We ran PBEsol on NpNi2Ge2 in P4/mmm (+1.5% uniaxial strain along [001]) (remark: doubtful) and found that its uniaxial stress, positive in tension is 0.577 GPa.